Relaxed structures from a DFT study of S on Sb's site at the Sb core of the 30° Shockley partial in AlSb (F-43m)

They can include metastable forms and reference structures, such as a clean host or a free molecule. Learned potentials proposed many of the starting structures, and made any amorphous part.

The defect in the dipole's cell (Al288SSb287, net moment 1 μB), relaxed in r2SCAN:
576
Lattice="23.3494 -21.4254 1.0394 22.1577 21.4254 -0.9375 0 0 17.4789" pbc="T T T"
Sb 13.613 10.244 -0.401
Al 16.155 11.129 -0.263
Al 31.328 11.194 -0.327
Sb 18.72 6.665 -0.213
Sb 26.322 6.684 -0.179
Al 21.251 7.554 -0.177
Al 28.838 7.582 -0.237
Sb 21.228 10.231 -0.19
Sb 28.818 10.264 -0.24
Al 23.754 11.121 -0.183
Sb 16.185 13.812 -0.234
Al 18.725 14.699 -0.154
Al 26.277 14.693 -0.175
Al 18.777 3.986 -0.142
Al 26.39 4.007 -0.119
Sb 23.759 13.798 -0.143
Sb 18.797 17.375 -0.061
Sb 26.32 17.367 -0.089
Al 16.505 0.4 0.042
Al 24.003 0.438 0.036
Al 21.337 18.282 -0.033
Sb 14.014 -0.52 0.095
Al 13.978 -3.201 0.288
Al 29.268 -3.118 0.251
Sb 31.913 -7.564 0.42
Sb 34.465 -3.909 0.416
Al 11.67 -6.614 0.501
Al 34.445 -6.615 0.523
S 11.676 -4.166 0.492
Sb 9.169 -7.549 0.647
Al 6.666 -3.135 0.788
Al 37.027 -3.064 0.911
Sb 6.757 -0.455 0.974
Al 4.293 0.469 1.048
Sb 44.894 -0.462 1.172
Al 42.396 0.448 1.236
Sb 4.619 3.131 1.322
Sb 37.192 -0.403 1.368
Al 7.196 3.976 1.398
Sb 7.247 6.664 1.496
Al 37.576 4.087 1.616
Sb 37.617 6.752 1.655
Al 9.794 7.536 1.696
Sb 12.43 3.049 1.826
Sb 35.07 3.263 1.809
Al 32.586 7.629 1.803
Sb 32.566 10.295 1.833
Al 12.345 11.168 1.759
Sb 14.908 6.668 1.865
Sb 30.095 6.687 1.938
Sb 17.43 10.24 1.934
Al 14.954 3.987 1.95
Al 30.159 4.008 2.002
Sb 22.525 6.669 2.015
Al 17.443 7.561 1.957
Al 25.047 7.556 2.006
Sb 25.016 10.229 1.996
Al 19.963 11.127 1.992
Al 27.534 11.116 1.954
Sb 19.981 13.805 2.033
Sb 27.521 13.786 1.992
Sb 10.397 -0.697 2.118
Sb 32.741 -0.452 2.118
Sb 20.069 3.109 2.064
Sb 27.653 3.11 2.068
Al 22.593 3.995 2.078
Al 22.509 14.699 2.052
Sb 22.57 17.375 2.146
Al 25.094 18.285 2.122
Sb 25.302 -0.459 2.215
Al 20.226 0.441 2.232
Al 27.813 0.437 2.178
Sb 17.713 -0.451 2.278
Al 12.761 0.414 2.261
Sb 20.401 -18.296 2.397
Al 22.922 -17.392 2.36
Sb 22.993 -14.716 2.442
Al 22.991 -6.688 2.445
Sb 22.921 -4.015 2.369
Al 17.817 -3.118 2.366
Al 25.446 -3.129 2.377
Al 17.972 -13.803 2.505
Al 25.522 -13.827 2.453
Sb 17.977 -11.132 2.531
Sb 25.548 -11.149 2.482
Al 28.082 -10.266 2.53
Al 20.495 -10.248 2.482
Sb 20.47 -7.575 2.461
Sb 28.074 -7.587 2.498
Al 15.421 -6.704 2.544
Sb 15.289 -4.036 2.462
Sb 30.564 -4.012 2.478
Al 33.091 -3.077 2.531
Al 12.914 -10.233 2.641
Al 30.607 -6.69 2.58
Al 10.439 -3.266 2.59
Al 35.053 0.722 2.617
Sb 33.168 -11.189 2.687
Sb 35.717 -7.558 2.74
Sb 12.894 -7.541 2.669
Al 7.87 -6.755 2.857
Sb 7.929 -4.101 2.897
Al 38.266 -6.701 2.98
Sb 38.327 -4.021 3.071
Al 8.187 0.389 3.127
Al 40.891 -3.142 3.172
Sb 3.085 -0.459 3.236
Al 0.591 0.456 3.3
Sb 41.148 -0.471 3.402
Al 38.651 0.403 3.505
Sb 8.502 3.047 3.579
Sb 38.8 3.106 3.75
Al 36.357 7.641 3.848
Al 11.07 3.898 3.94
Sb 11.074 6.605 3.913
Al 33.867 4.185 4.003
Sb 33.826 6.827 3.994
Al 13.607 7.546 4.025
Sb 13.613 10.243 3.969
Al 31.305 11.136 4.044
Al 28.83 7.565 4.129
Sb 28.795 10.237 4.129
Al 16.152 11.134 4.108
Sb 16.175 13.819 4.14
Sb 16.255 3.108 4.175
Sb 31.425 3.111 4.174
Al 18.789 3.999 4.232
Al 26.384 3.995 4.246
Sb 18.724 6.674 4.157
Sb 26.317 6.67 4.188
Al 21.255 7.56 4.193
Sb 21.232 10.236 4.178
Al 23.758 11.126 4.185
Sb 23.769 13.803 4.225
Al 18.716 14.7 4.221
Al 26.289 14.698 4.195
Al 31.52 0.413 4.327
Sb 23.871 3.105 4.271
Sb 18.777 17.378 4.322
Sb 26.361 17.375 4.269
Al 21.315 18.282 4.344
Sb 21.528 -0.456 4.405
Sb 29.02 -0.461 4.408
Al 16.416 0.445 4.447
Al 24.035 0.435 4.389
Sb 24.167 -18.291 4.54
Al 21.63 -3.126 4.533
Sb 13.896 -0.468 4.548
Al 19.145 -17.399 4.598
Al 26.707 -17.391 4.552
Sb 26.783 -14.714 4.641
Al 21.732 -13.824 4.634
Sb 24.258 -7.582 4.639
Al 19.204 -6.687 4.643
Sb 19.107 -4.016 4.553
Sb 26.727 -4.025 4.584
Al 29.254 -3.124 4.627
Sb 19.213 -14.718 4.673
Al 29.327 -13.837 4.707
Sb 29.362 -11.151 4.727
Sb 21.75 -11.146 4.664
Al 16.715 -10.251 4.723
Al 24.276 -10.257 4.662
Sb 16.693 -7.582 4.713
Al 26.788 -6.7 4.668
Al 14.096 -3.133 4.68
Sb 14.195 -11.118 4.801
Al 31.902 -10.258 4.846
Sb 31.917 -7.561 4.789
Sb 34.484 -3.907 4.781
Al 11.633 -6.72 4.896
Al 34.452 -6.614 4.889
Sb 11.61 -4.045 4.859
Sb 9.131 -7.624 5.019
Al 6.732 -3.154 5.146
Al 35.112 0.722 5.233
Al 37.068 -3.097 5.261
Sb 6.908 -0.477 5.313
Al 4.401 0.455 5.404
Sb 44.821 -0.46 5.565
Al 42.322 0.451 5.641
Sb 37.426 -0.468 5.717
Sb 4.634 3.127 5.686
Al 7.198 3.991 5.747
Al 37.6 4.094 5.949
Sb 7.249 6.676 5.855
Sb 37.62 6.76 6.013
Sb 35.113 3.24 6.132
Al 9.796 7.543 6.06
Al 12.345 11.172 6.128
Sb 12.399 3.043 6.212
Sb 14.899 6.661 6.239
Al 32.577 7.627 6.209
Sb 32.565 10.284 6.218
Al 14.944 3.976 6.326
Al 30.146 4.006 6.341
Sb 30.086 6.682 6.308
Al 17.439 7.557 6.327
Sb 17.428 10.237 6.301
Al 27.529 11.108 6.326
Sb 20.084 3.115 6.431
Sb 27.642 3.106 6.437
Al 22.604 3.999 6.447
Sb 22.529 6.671 6.383
Al 25.05 7.554 6.373
Sb 25.012 10.226 6.366
Al 19.963 11.124 6.361
Sb 19.984 13.801 6.398
Sb 27.516 13.778 6.368
Al 22.512 14.698 6.418
Sb 32.958 -0.391 6.471
Sb 22.579 17.374 6.503
Al 25.105 18.286 6.476
Sb 17.774 -0.457 6.589
Sb 25.27 -0.465 6.603
Al 20.269 0.447 6.573
Al 27.77 0.433 6.578
Al 22.908 -17.39 6.734
Sb 22.907 -4.017 6.735
Al 25.433 -3.135 6.745
Sb 20.382 -18.294 6.772
Sb 22.986 -14.713 6.814
Al 25.515 -13.818 6.824
Sb 20.465 -7.573 6.832
Al 22.986 -6.69 6.816
Sb 15.382 -4.041 6.836
Sb 30.587 -3.99 6.842
Al 17.879 -3.126 6.752
Al 12.659 0.42 6.778
Al 17.976 -13.801 6.87
Sb 17.974 -11.131 6.901
Sb 25.547 -11.14 6.852
Al 28.084 -10.257 6.901
Al 20.492 -10.246 6.851
Sb 28.082 -7.576 6.868
Al 15.429 -6.712 6.904
Al 30.618 -6.674 6.946
Al 33.12 -3.042 6.888
Al 12.935 -10.299 7.015
Sb 12.933 -7.642 7.017
Sb 33.169 -11.184 7.055
Sb 35.713 -7.555 7.113
Al 7.868 -6.772 7.228
Al 10.374 -3.28 7.171
Sb 7.871 -4.114 7.322
Al 38.26 -6.695 7.362
Sb 38.309 -4.013 7.47
Al 40.87 -3.13 7.557
Sb 3.1 -0.455 7.556
Al 0.608 0.459 7.632
Al 7.993 0.48 7.588
Sb 10.366 -0.667 7.796
Sb 41.05 -0.451 7.823
Al 38.546 0.486 7.964
Sb 8.463 3.11 7.962
Sb 38.777 3.165 8.135
Al 36.362 7.611 8.228
Al 11.057 3.923 8.32
Al 33.864 4.056 8.348
Sb 11.067 6.623 8.286
Sb 13.614 10.249 8.338
Sb 33.851 6.728 8.355
Al 13.606 7.554 8.396
Al 31.293 11.136 8.413
Sb 16.28 3.114 8.539
Sb 31.388 3.133 8.534
Sb 18.732 6.685 8.526
Al 28.824 7.552 8.502
Sb 21.232 10.239 8.55
Sb 28.79 10.224 8.5
Al 16.157 11.132 8.476
Sb 16.186 13.814 8.506
Al 31.603 0.469 8.615
Sb 23.873 3.105 8.645
Al 18.804 4.012 8.596
Al 26.386 3.995 8.62
Sb 26.31 6.668 8.561
Al 21.261 7.564 8.562
Al 23.756 11.124 8.556
Sb 23.759 13.8 8.597
Al 18.726 14.7 8.586
Al 26.277 14.691 8.565
Sb 29.094 -0.453 8.743
Sb 18.801 17.377 8.68
Sb 26.312 17.365 8.652
Al 21.343 18.282 8.712
Sb 14.122 -0.488 8.844
Sb 21.504 -0.454 8.789
Al 24.01 0.433 8.774
Al 16.578 0.458 8.774
Sb 24.171 -18.289 8.902
Al 26.709 -17.388 8.913
Sb 19.136 -4.018 8.948
Al 21.648 -3.125 8.916
Al 19.141 -17.389 8.977
Sb 19.207 -14.71 9.047
Sb 26.784 -14.712 9.004
Al 21.728 -13.819 9.007
Sb 21.749 -11.141 9.035
Al 24.276 -10.253 9.033
Sb 24.261 -7.577 9.008
Al 19.2 -6.69 9.019
Al 26.792 -6.694 9.036
Sb 26.729 -4.017 8.951
Al 14.14 -3.166 9.03
Al 29.262 -3.12 8.99
Al 29.328 -13.84 9.074
Sb 29.361 -11.153 9.096
Al 16.709 -10.259 9.098
Sb 16.687 -7.587 9.086
Sb 14.195 -11.147 9.197
Al 31.9 -10.257 9.215
Sb 31.912 -7.561 9.159
Al 11.683 -6.862 9.239
Sb 11.71 -4.232 9.246
Sb 34.465 -3.908 9.155
Al 34.445 -6.613 9.262
Sb 9.138 -7.635 9.386
Al 6.656 -3.145 9.526
Al 37.027 -3.062 9.65
Sb 6.7 -0.457 9.706
Al 4.247 0.484 9.798
Sb 44.881 -0.462 9.916
Al 42.387 0.45 9.977
Sb 37.193 -0.4 10.108
Sb 4.608 3.141 10.064
Al 7.179 4.006 10.143
Sb 7.239 6.687 10.238
Al 37.574 4.092 10.363
Sb 37.612 6.758 10.409
Al 9.791 7.547 10.438
Al 32.584 7.617 10.545
Al 12.346 11.172 10.499
Sb 12.444 3.076 10.557
Sb 35.069 3.264 10.551
Sb 14.914 6.683 10.604
Sb 32.567 10.277 10.572
Sb 10.446 -0.672 10.749
Al 14.973 4.006 10.687
Al 30.157 4.001 10.744
Sb 30.092 6.677 10.679
Al 17.451 7.57 10.697
Al 25.049 7.557 10.746
Sb 17.433 10.248 10.675
Sb 25.015 10.23 10.737
Al 19.967 11.132 10.733
Al 27.532 11.114 10.692
Sb 27.526 13.785 10.731
Sb 20.081 3.116 10.803
Sb 27.651 3.105 10.809
Al 22.602 4 10.818
Sb 22.529 6.673 10.755
Sb 19.983 13.809 10.773
Al 22.512 14.701 10.794
Sb 32.74 -0.451 10.859
Al 27.812 0.433 10.92
Sb 22.582 17.376 10.892
Al 25.112 18.282 10.877
Sb 17.757 -0.452 11.005
Sb 25.301 -0.461 10.959
Al 12.833 0.449 10.959
Al 20.256 0.448 10.969
Sb 20.396 -18.295 11.137
Al 22.917 -17.389 11.101
Sb 22.917 -4.015 11.118
Al 17.882 -3.124 11.133
Al 25.443 -3.132 11.12
Sb 22.989 -14.713 11.181
Al 17.969 -13.802 11.248
Al 25.519 -13.824 11.194
Sb 25.545 -11.146 11.221
Al 20.491 -10.247 11.225
Sb 20.469 -7.574 11.205
Sb 28.072 -7.585 11.238
Al 22.99 -6.688 11.187
Sb 15.385 -4.041 11.221
Sb 30.561 -4.011 11.217
Sb 17.973 -11.131 11.276
Al 28.08 -10.265 11.271
Al 15.427 -6.712 11.278
Al 30.605 -6.689 11.319
Al 33.089 -3.076 11.27
Sb 33.167 -11.18 11.427
Al 12.936 -10.296 11.41
Sb 12.931 -7.639 11.436
Al 10.411 -3.281 11.388
Al 35.053 0.723 11.359
Sb 35.718 -7.555 11.479
Al 7.878 -6.756 11.584
Al 38.267 -6.699 11.72
Sb 7.901 -4.094 11.658
Sb 38.328 -4.019 11.81
Al 8.173 0.446 11.774
Al 40.892 -3.142 11.912
Sb 3.066 -0.46 11.984
Al 0.577 0.458 12.044
Sb 41.145 -0.471 12.146
Al 38.649 0.403 12.247
Sb 8.507 3.077 12.309
Sb 38.8 3.106 12.492
Al 36.357 7.642 12.616
Al 11.083 3.911 12.678
Al 33.867 4.186 12.748
Sb 11.077 6.615 12.65
Sb 33.826 6.828 12.74
Sb 13.614 10.248 12.71
Al 13.611 7.552 12.767
Al 16.154 11.137 12.849
Al 31.306 11.14 12.774
Sb 16.264 3.114 12.911
Sb 31.425 3.111 12.917
Sb 18.729 6.679 12.897
Sb 26.318 6.671 12.929
Al 21.259 7.563 12.934
Al 28.832 7.567 12.868
Sb 21.236 10.24 12.919
Sb 28.797 10.239 12.867
Al 23.762 11.129 12.927
Sb 16.176 13.822 12.88
Al 26.297 14.703 12.932
Sb 23.872 3.107 13.014
Al 18.796 4.004 12.969
Al 26.384 3.996 12.987
Sb 23.775 13.807 12.965
Al 18.717 14.701 12.961
Sb 26.391 17.38 13.032
Al 24.036 0.436 13.134
Al 31.52 0.413 13.069
Sb 18.779 17.378 13.062
Al 21.318 18.282 13.085
Sb 13.944 -0.475 13.228
Sb 21.53 -0.455 13.155
Sb 29.02 -0.46 13.15
Al 16.448 0.45 13.152
Sb 24.164 -18.29 13.28
Al 19.144 -17.398 13.34
Al 26.703 -17.388 13.298
Sb 19.121 -4.016 13.335
Sb 26.727 -4.025 13.327
Al 21.641 -3.125 13.295
Sb 19.212 -14.717 13.415
Sb 26.781 -14.711 13.382
Al 21.731 -13.823 13.376
Sb 21.75 -11.145 13.405
Al 24.276 -10.257 13.404
Sb 24.258 -7.581 13.381
Al 19.207 -6.687 13.392
Al 26.788 -6.7 13.41
Al 14.108 -3.142 13.386
Al 29.254 -3.123 13.369
Al 29.324 -13.834 13.456
Sb 29.361 -11.149 13.47
Al 16.715 -10.25 13.473
Sb 16.695 -7.581 13.456
Sb 31.917 -7.56 13.529
Sb 34.483 -3.907 13.519
Sb 14.196 -11.117 13.594
Al 31.902 -10.256 13.588
Al 11.639 -6.716 13.597
Al 34.452 -6.613 13.629
Sb 11.622 -4.041 13.662
Sb 9.137 -7.62 13.752
Al 6.769 -3.146 13.907
Al 37.067 -3.098 13.999
Sb 6.949 -0.467 14
Al 35.112 0.721 13.975
Al 4.428 0.452 14.12
Sb 44.821 -0.461 14.312
Al 42.323 0.45 14.385
Sb 4.641 3.123 14.423
Sb 37.425 -0.47 14.458
Al 7.207 3.98 14.5
Sb 7.254 6.667 14.598
Al 37.602 4.089 14.696
Sb 37.625 6.753 14.767
Al 9.799 7.539 14.803
Sb 12.41 3.045 14.937
Sb 35.114 3.24 14.874
Al 12.345 11.171 14.869
Sb 14.903 6.66 14.978
Sb 30.09 6.693 15.049
Al 32.58 7.641 14.951
Sb 17.43 10.237 15.042
Sb 32.565 10.305 14.958
Al 14.946 3.975 15.063
Al 30.148 4.014 15.082
Sb 22.529 6.671 15.125
Al 17.44 7.557 15.067
Al 25.051 7.556 15.114
Sb 25.017 10.23 15.107
Al 19.964 11.124 15.101
Al 27.535 11.114 15.065
Sb 19.986 13.802 15.138
Sb 27.521 13.784 15.107
Sb 32.958 -0.391 15.212
Sb 20.077 3.111 15.173
Sb 27.645 3.111 15.179
Al 22.6 3.997 15.189
Al 22.514 14.699 15.157
Sb 22.583 17.375 15.244
Al 25.109 18.288 15.218
Sb 17.748 -0.455 15.332
Sb 25.271 -0.462 15.348
Al 20.252 0.443 15.317
Al 27.77 0.437 15.32
Al 12.658 0.407 15.402
Sb 20.384 -18.295 15.512
Al 22.909 -17.391 15.476
Sb 22.917 -4.017 15.489
Al 17.841 -3.12 15.513
Al 25.441 -3.132 15.492
Sb 22.988 -14.714 15.554
Al 17.978 -13.8 15.614
Al 25.516 -13.819 15.567
Sb 17.978 -11.129 15.646
Sb 25.549 -11.141 15.592
Al 28.085 -10.258 15.644
Al 20.496 -10.247 15.596
Sb 20.468 -7.574 15.578
Sb 28.083 -7.576 15.609
Al 15.429 -6.702 15.64
Al 22.989 -6.689 15.56
Sb 15.317 -4.036 15.597
Sb 30.589 -3.99 15.582
Al 33.122 -3.042 15.628
Al 30.619 -6.674 15.687
Sb 33.169 -11.187 15.796
Al 12.916 -10.232 15.787
Sb 12.902 -7.542 15.788
Sb 35.713 -7.555 15.852
Al 7.869 -6.76 15.955
Al 10.468 -3.289 15.997
Al 38.26 -6.696 16.102
Sb 7.944 -4.107 16.098
Sb 38.308 -4.014 16.208
Al 40.869 -3.132 16.295
Sb 10.45 -0.691 16.334
Sb 3.13 -0.455 16.285
Al 8.068 0.418 16.295
Al 0.631 0.456 16.368
Sb 41.053 -0.454 16.565
Al 38.548 0.479 16.705
Sb 8.484 3.064 16.696
Sb 38.783 3.155 16.875
Sb 11.07 6.607 17.024
Al 36.359 7.626 16.968
Al 11.064 3.901 17.057
Al 33.866 4.061 17.088
Sb 33.852 6.735 17.095
Al 13.605 7.548 17.135
Sb 16.249 3.073 17.281
Sb 31.39 3.137 17.273
Al 31.605 0.473 17.355
Sb 23.874 3.111 17.385
Sb 21.49 -0.451 17.533
Sb 29.097 -0.451 17.483
Sb 24.178 -18.292 17.64
Al 19.145 -17.393 17.717
Al 26.718 -17.395 17.653
Sb 26.788 -14.717 17.743
Al 21.733 -13.822 17.747
Sb 24.266 -7.579 17.749
Sb 19.119 -4.014 17.691
Sb 26.738 -4.017 17.693
Al 21.638 -3.121 17.658
Sb 19.213 -14.713 17.786
Al 29.334 -13.849 17.817
Sb 29.364 -11.16 17.837
Sb 21.755 -11.144 17.775
Al 16.711 -10.25 17.838
Al 24.28 -10.255 17.774
Sb 16.68 -7.577 17.827
Al 19.197 -6.688 17.76
Al 26.795 -6.693 17.777
Sb 14.191 -11.124 17.938
Al 31.901 -10.261 17.956
